r2SCAN run on In2Al10AsP7Sb4 (Cm), on the lattice of Ga2Al10AsP7Sb4 finished: mean NN distance = 2.433 Å, average distance from the In site to its 4 nearest neighbors = 2.510 Å
r2SCAN run on RbS2Y (R-3m, rhombohedral), strained +1.2% in shear between [11-20] and [0001] finished: mean NN distance = 2.900 Å, minimum distance from Y to its nearest neighbors = 2.767 Å, largest Y–ligand distance in the first coordination shell = 2.776 Å
r²SCAN+D3(BJ) run on Au2ClF3 (C2, monoclinic), strained +3.6% in shear between [001] and [010] finished: mean NN distance = 2.100 Å, minimum distance from F to its nearest neighbors = 2.007 Å, largest F–ligand distance in the first coordination shell = 2.222 Å
PBEsol run on Cr3Fe3Ge2 (R32, rhombohedral), constrained to the Cr3Mo3Ge2 lattice finished: mean NN distance = 2.427 Å, average distance from the Fe site to its 14 nearest neighbors = 2.766 Å
r²SCAN+D3(BJ) run on S8Ta2TiV (P2/m, monoclinic), constrained to the HfTa2VS8 lattice finished: mean NN distance = 2.443 Å, average distance from the Ti site to its 6 nearest neighbors = 2.447 Å
PBEsol run on Ce4IrS2Se (P2/m, monoclinic), constrained to the La4IrSeS2 lattice finished: mean NN distance = 2.911 Å, average distance from the Ce site to its 6 nearest neighbors = 2.954 Å
PBEsol run on FeNi5 (Pmmm, orthorhombic), strained +3.38% in shear between [001] and [010] finished: mean NN distance = 2.427 Å, minimum distance from Fe to its nearest neighbors = 2.432 Å, largest Fe–ligand distance in the first coordination shell = 2.491 Å
PBEsol run on EuGe3Pt (I4mm, tetragonal), constrained to the EuCoGe3 lattice finished: mean NN distance = 2.527 Å, average distance from the Pt site to its 5 nearest neighbors = 2.394 Å
r2SCAN run on Sc4Ni3In (R-3m), on the lattice of Sc4Pd3In finished: mean NN distance = 2.768 Å, d_avg (Ni site to first-shell neighbours) = 3.042 Å
HSE06 run on Au2Ba4BiP (Pmmm, orthorhombic), strained +1.12% in shear between [001] and [010] finished: mean NN distance = 3.465 Å, minimum distance from Au to its nearest neighbors = 3.432 Å, largest Au–ligand distance in the first coordination shell = 4.075 Å
r2SCAN run on La3Cu2Zn4 (C2/m), +1.2% shear strain between [100] and [010] finished: mean NN distance = 2.780 Å, minimum distance from La to its nearest neighbors = 3.130 Å, largest La–ligand distance in the first coordination shell = 3.720 Å
r2SCAN run on SeV3 (I-42m, tetragonal), +4.5% strain along the [001] axis, no transverse cell relaxation finished: mean NN distance = 2.457 Å, minimum distance from Se to its nearest neighbors = 2.498 Å, largest Se–ligand distance in the first coordination shell = 2.539 Å
r2SCAN run on MoTiV2 (Immm, orthorhombic), constrained to the TiV2Cr lattice finished: mean NN distance = 2.530 Å, average distance from the Mo site to its 8 nearest neighbors = 2.561 Å
PBEsol run on lithium iron(III) oxide (I41/amd, tetragonal), spiral order, spins rotating in 90° steps finished: mean NN distance = 1.947 Å
r2SCAN run on Cs2Zn2SbP (P-6m2), on the lattice of Cs2Zn2AsP finished: mean NN distance = 2.844 Å, average distance from the Sb site to its 3 nearest neighbors = 2.410 Å
r²SCAN+D3(BJ) run on F4O2Os (P61, hexagonal), (0001) biaxial strain, ε∥ = +1.5%, ε⊥ = 0 finished: mean NN distance = 1.793 Å, minimum distance from Os to its nearest neighbors = 1.680 Å, largest Os–ligand distance in the first coordination shell = 1.910 Å